orthorhombic Rb$_3$TaO$_4$ in Pnma / r²SCAN / rms displacement at 298 K (Rb, a) 0.149 Å / rms displacement at 298 K (Rb, b) 0.151 Å / rms displacement at 298 K (Rb, c) 0.157 Å / rms displacement at 298 K (Ta, a) 0.113 Å / rms displacement at 298 K (Ta, b) 0.115 Å / rms displacement at 298 K (Ta, c) 0.118 Å
Ba2ZnO3 in C2/c / r²SCAN / rms displacement at 298 K (O, a) 0.116 Å / rms displacement at 298 K (O, b) 0.103 Å / rms displacement at 298 K (O, c) 0.096 Å
tetragonal Ta$_2$Te in P4/nmm / r2SCAN+rVV10 / rms displacement at 298 K (Ta, c) 0.089 Å / rms displacement at 298 K (Ta, perpendicular to c) 0.068 Å / rms displacement at 298 K (Te, c) 0.099 Å / rms displacement at 298 K (Te, perpendicular to c) 0.082 Å
monoclinic ZnMoO$_4$ in P2$_1$/c / r²SCAN / rms displacement at 298 K (Zn, a) 0.105 Å / rms displacement at 298 K (Zn, b) 0.104 Å / rms displacement at 298 K (Zn, c) 0.113 Å / rms displacement at 298 K (Mo, a) 0.098 Å / rms displacement at 298 K (Mo, b) 0.092 Å / rms displacement at 298 K (Mo, c) 0.110 Å
tetragonal Ba$_2$Cu$_2$CoO$_2$S$_2$ in I4/mmm / r²SCAN / rms displacement at 298 K (O, c) 0.113 Å / rms displacement at 298 K (O, perpendicular to c) 0.090 Å / rms displacement at 298 K (S, c) 0.103 Å / rms displacement at 298 K (S, perpendicular to c) 0.091 Å
orthorhombic Ag$_3$NbTe$_2$Se$_2$ in Cmm2 / r2SCAN+rVV10 / rms displacement at 298 K (Ag, a) 0.166 Å / rms displacement at 298 K (Ag, b) 0.169 Å / rms displacement at 298 K (Ag, c) 0.171 Å / rms displacement at 298 K (Nb, a) 0.107 Å / rms displacement at 298 K (Nb, b) 0.108 Å / rms displacement at 298 K (Nb, c) 0.111 Å
monoclinic AgZn$_3$(CO$_3$)$_4$ in C2 / r²SCAN / rms displacement at 298 K (C, a) 0.080 Å / rms displacement at 298 K (C, b) 0.078 Å / rms displacement at 298 K (C, c) 0.077 Å / rms displacement at 298 K (O, a) 0.101 Å / rms displacement at 298 K (O, b) 0.092 Å / rms displacement at 298 K (O, c) 0.094 Å
rhombohedral MgRh$_2$SnO$_6$ in R3 / r²SCAN / rms displacement at 298 K (Mg, c) 0.072 Å / rms displacement at 298 K (Mg, perpendicular to c) 0.068 Å / rms displacement at 298 K (Rh, c) 0.052 Å / rms displacement at 298 K (Rh, perpendicular to c) 0.050 Å / rms displacement at 298 K (Sn, c) 0.059 Å / rms displacement at 298 K (Sn, perpendicular to c) 0.054 Å
monoclinic MgVSi$_2$O$_6$ in C2/c / r2SCAN+U / rms displacement at 298 K (Si, a) 0.061 Å / rms displacement at 298 K (Si, b) 0.067 Å / rms displacement at 298 K (Si, c) 0.061 Å / rms displacement at 298 K (O, a) 0.081 Å / rms displacement at 298 K (O, b) 0.087 Å / rms displacement at 298 K (O, c) 0.077 Å
monoclinic Y$_2$Te$_4$O$_{11}$ in C2/c / r²SCAN / rms displacement at 298 K (O, a) 0.093 Å / rms displacement at 298 K (O, b) 0.098 Å / rms displacement at 298 K (O, c) 0.105 Å
SrMg2P2 in P-3m1 / r²SCAN / rms displacement at 298 K (Sr, c) 0.089 Å / rms displacement at 298 K (Sr, perpendicular to c) 0.090 Å / rms displacement at 298 K (Mg, c) 0.090 Å / rms displacement at 298 K (Mg, perpendicular to c) 0.092 Å / rms displacement at 298 K (P, c) 0.083 Å / rms displacement at 298 K (P, perpendicular to c) 0.082 Å
Mg3ZnO4 in Cmmm / r²SCAN / rms displacement at 298 K (O, a) 0.065 Å / rms displacement at 298 K (O, b) 0.065 Å / rms displacement at 298 K (O, c) 0.065 Å
γ-MoNi$_3$ / r²SCAN / rms displacement at 298 K (Mo, a) 0.058 Å / rms displacement at 298 K (Mo, b) 0.057 Å / rms displacement at 298 K (Mo, c) 0.056 Å / rms displacement at 298 K (Ni, a) 0.067 Å / rms displacement at 298 K (Ni, b) 0.063 Å / rms displacement at 298 K (Ni, c) 0.063 Å
CaCd2Sb2 in P-3m1 / r2SCAN+rVV10 / rms displacement at 298 K (Ca, c) 0.122 Å / rms displacement at 298 K (Ca, perpendicular to c) 0.131 Å / rms displacement at 298 K (Cd, c) 0.141 Å / rms displacement at 298 K (Cd, perpendicular to c) 0.129 Å / rms displacement at 298 K (Sb, c) 0.117 Å / rms displacement at 298 K (Sb, perpendicular to c) 0.115 Å
monoclinic MnAlO(PO$_4$) in P2$_1$/c / r2SCAN+U / rms displacement at 298 K (P, a) 0.073 Å / rms displacement at 298 K (P, b) 0.069 Å / rms displacement at 298 K (P, c) 0.080 Å / rms displacement at 298 K (O, a) 0.102 Å / rms displacement at 298 K (O, b) 0.094 Å / rms displacement at 298 K (O, c) 0.101 Å
Cu2MgSiSe4 in I-42m / r²SCAN / rms displacement at 298 K (Cu, c) 0.138 Å / rms displacement at 298 K (Cu, perpendicular to c) 0.133 Å / rms displacement at 298 K (Mg, c) 0.136 Å / rms displacement at 298 K (Mg, perpendicular to c) 0.116 Å / rms displacement at 298 K (Si, c) 0.090 Å / rms displacement at 298 K (Si, perpendicular to c) 0.093 Å